First-principles data

Calculations on the point defect C_O in t-hafnium dioxide with HSE06 (remark: an unsure finite-size correction; the host's gap may be too narrow) yield a transition level above valence band (+6/-2) of 3.43 eV and a transition level below conduction band (+6/-2) of 2.88 eV.
With DD-RSH-CAM, we obtain for the point defect Al_i in B20 ruthenium monosilicide (remark: an unsure finite-size correction; a lower state may be missing; spin-orbit coupling matters here, and is left out; a charge may not be stable; this method missed its lab check) a transition level above valence band (+3/+2) of 0.12 eV and a transition level below conduction band (+3/+2) of 0.34 eV.
Calculations on C on Mg's site in MgO (space group Fm-3m) with G0W0@r²SCAN + r²SCAN relaxation energies (remark: the host's gap may be too narrow; not converged with the cell's size; not checked against measurements) yield a transition level above valence band (+2/+1) of 3.74 eV and a transition level above valence band (+1/0) of 4.32 eV.
Calculations on the point defect Ag_Al in ordered In0.25Al0.75P (space group P-43m) (chemically ordered alloy) with r²SCAN with HSE06 band edges + a polaron self-interaction correction (remark: less sure for a partly filled d or f shell; may be too deep; a charge may not be stable; the host's gap may be too narrow) yield a transition level above valence band (-1/-2) of 1.39 eV and a transition level below conduction band (-1/-2) of 1.01 eV.
Calculations on the point defect F_i in monoclinic arsenic(III) selenide with HSE06 (remark: a lower state may be missing; this method missed its lab check) yield a transition level above valence band (+1/-1) of 0.74 eV and a transition level below conduction band (+1/-1) of 1.32 eV.
Calculations on Hg on Si's site in alpha-quartz SiO2 (space group P3221) (net spin 1 μB at charge -1 and 0 μB at charge -2, in a metastable form at charge -2) with DD-r²SCAN yield a transition level above valence band (-1/-2) of 5.60 eV and a transition level below conduction band (-1/-2) of 4.98 eV.
Calculations on h-BN (monolayer, free-standing), defect: Cl_N with HSE06 (remark: a charge is only barely stable; such values missed their lab check) yield a transition level above valence band (+2/+1) of -0.19 eV, a transition level relative to the vacuum level (+2/+1) of -6.76 eV, a transition level above valence band (+1/0) of 0.09 eV and a transition level relative to the vacuum level (+1/0) of -6.47 eV.
With r²SCAN+rVV10 with HSE06 band edges, we obtain for interstitial Cr in 2H-WSe2 (space group P63/mmc) (remark: a lower state may be missing; less sure for a partly filled d or f shell; a charge may not be stable) a transition level above valence band (+2/+1) of 0.05 eV and a transition level below conduction band (+2/+1) of 1.45 eV.